DFT results

PBEsol+DMFT gives tetragonal MnCoNi2 (No. 123) a largest paramagnetic-state d-shell local moment at long times of 2.984 μ_B and a maximum equal-time d-shell moment of 3.296 μ_B.

HSE06 predicts that Si at the Sn position in L12 Pt3Sn (doped with 12.5% silicon) has a density of states within about 0.4 eV of the Fermi energy of 0.249 states/eV per atom.

PBEsol predicts that Al substituting for Si in a sheet of SiTe2 (1 in 8) has a work function φ of 4.99 eV.

LDA gives neutral Kr in an interstitial position in trigonal Cs2PdTeO6 (No. 164) (30-atom supercell, referenced to the pure elements) (remark: doubtful: it includes the strain energy of another functional's geometry) a formation energy of 1.23 eV.

HSE06 gives As substituting for Bi in Ca2ScBiO6 (P21/c) (1 in 4) (remark: doubtful: it includes the strain energy of another functional's geometry) an energy of substitution of -1.69 eV.

PBEsol predicts that InCu7O4 (C2/m) has a heat of formation of -0.42 eV atom⁻¹.

r2SCAN50 gives Ca at the Mo position in layered hexagonal MgMoN2 (substitution level 1/8) (remark: doubtful: the moment doesn't fit the electron count, so bands are partly filled on this k-mesh) a calculated maximum bandgap in the neighbourhood of the Fermi energy of 0.401 eV, a calculated HOMO-LUMO energy gap ΔE_HL of 0.000 eV, a net spin magnetic moment per cell of 2.5 μ_B and a largest single-site spin moment (m_max) of 0.719 μ_B.

HSE12 gives the (1 1 0) facet of monoclinic Sr4RhAg2 (No. 12) (film thickness 8.8 Å) a density of states within about 0.2 eV of the Fermi energy of 0.516 states/eV per atom.

PBEsol predicts that the (1 1 0) facet of tetragonal Co2PtPd (No. 123) (film thickness 9.3 Å) has a magnetic moment per atom of 1.16 Bohr magnetons per atom.

PBEsol gives In at the Ge position in hexagonal Fe5Ge3 (No. 193) (substitution level 1/12) (remark: doubtful) a net spin magnetic moment per cell of 37.04 μ_B.

r2SCAN predicts that Ir at the Ca position in ilmenite-type calcium stannate (substitution level 1/8) has an energy of substitution of 9.07 eV.

HSE12s gives a (010) film of Ca2VO4 (about 14 Å thick (on the ordered crystal's own axes), with Pb for the outermost Ca) a magnetic moment per atom of 0.14 Bohr magnetons per atom.